First-principles data

ZrTiTa2Si8 (#38); DFT-r2SCAN; lattice constant a: 7.193 Å; lattice constant b: 3.580 Å; lattice constant c: 14.11 Å
LaAu2GaSn (P4/nmm), (100) surface, 4.5 Å film; DFT (LDA); density of states within about 0.2 eV of the Fermi level: 0.713 states/eV per atom
MoVC2 (#164), (10-10) face, 5.0 Å film; DFT-HSE06 (remark: doubtful: it includes the strain energy of another functional's geometry); surface energy: 2.10 J/m²
copper germanium telluride (Cu2GeTe3) (#36); DFT-r2SCAN; density of states within about 0.4 eV of the Fermi level: 0.227 states/eV per atom
Ti4InBiN2 (#187), (11-20) face, 4.8 Å film; r2SCAN+SOC; work function: 3.79 eV
Cs3Cl2Br (#164), (10-10) face, 12.8 Å film; DFT-HSE06; surface energy: 0.27 J/m²
Hf2ZrS3Se3 (P31m), sheet, 3 layers; mTASK; mean electron effective mass: 0.46 electron masses
NiIn2Te4 (I-4), Pt substituting for Ni, 1 in 5; mBEEF; density of states within about 0.4 eV of the Fermi level: 0.716 states/eV per atom
Pd3In2Sb, (110)-oriented slab, about 12 Å thick (on the ordered crystal's own axes), with Cd for the outermost In; optB88-vdW; work function: 4.57 eV
NbIr5Ga4 (#123), (110) face, 8.3 Å film; DFT-HSE06; calculated band gap: 0.00 eV
ScZr3In3, (0001)-oriented slab, about 12 Å thick (on the ordered crystal's own axes), with Al for the outermost In; HISS; calculated band gap: 0.00 eV
NiPtO3 (#148), (11-20) face, 10.3 Å film; AM05 (remark: not the ground state); largest spin moment on one atom: 1.355 μB
Sn2SiSeS3 (#8); DFT-PBEsol; volume: 26.2 Å³ per atom
vanadium monoxide (VO) (#129), (001) face, 17.9 Å film; PBEsol+U (remark: doubtful: it includes the strain energy of another functional's geometry); surface energy: 1.35 J/m²
HfTi4N5 (Immm); DFT-PBEsol; volume: 9.8 Å³ per atom
Cd4HgS4Se (#44); DFT-PBEsol; lowest optical phonon at the zone centre (negative if imaginary): 23.77 cm⁻¹
Cu2Al2Se2TeS (#1); PET-OMat-S (machine-learned potential); volume: 22.6 Å³ per atom
Ba2Ta2O7 (C2/m), (110) surface, 18.6 Å film; MGGAC; electron affinity: 1.75 eV
HfGe2BiO8 (#119), (100) face, 10.2 Å film; mBEEF; work function: 7.15 eV
SnGeSe2, Bi substituting for Se (next to 2 Ge and 1 Sn) in a sheet, 1 in 16; SG4 (remark: doubtful); work function: 3.96 eV
Sc2NiGa (#123), (110) face, 6.8 Å film; r2SCAN-L; calculated band gap: 0.00 eV
V4ZnC2S (#187), (11-20) face, 6.0 Å film; N12; work function: 3.78 eV
Pb7SnS6Se2 (#10), As(S) defect (next to 4 Pb and 2 Sn), 1 in 12; DFT-r2SCAN; lattice constant a: 7.396 Å; lattice constant b: 4.209 Å; lattice constant c: 14.18 Å; mean distance from the doped site to its 6 nearest neighbours: 2.966 Å; change in volume per atom: 0.097 %
shandite-type Pd3Pb2Se2; DFT-r2SCAN; density of states within about 0.4 eV of the Fermi level: 0.345 states/eV per atom